Within r2SCAN+rVV10, orthorhombic AsO8Tl2V [No. 38] (element: Li) is found to have an average binding energy of interstitial Li of 2.78 eV, an average open-circuit voltage (OCV) for Li insertion of 2.78 V, a volume expansion upon Li insertion of 6.3 %, an inserted Li per f.u. of 1 and an energy above competing phases after full Li insertion of 92 meV atom⁻¹.